Calculated properties

* CaSrN4 in C2, at 6 GPa: M11-L electronic density of states near the Fermi level (within about 0.2 eV) 0.432 states/eV per atom
* Ga3Nb2Ti in Cmmm: WC electronic density of states near the Fermi level (within about 0.2 eV) 0.451 states/eV per atom
* Co4Ag3Al in Cm, spins ferromagnetic: r2SCAN meta-GGA electronic density of states near the Fermi level (within about 0.2 eV) 0.505 states/eV per atom, spin polarization ratio near the Fermi energy -43.70 %, largest on-site spin moment 1.957 μB
* Au2La3 in R-3c: OFR2 electronic density of states near the Fermi level (within about 0.2 eV) 1.134 states/eV per atom, ΔE relative to I4/mmm 49.67 meV/atom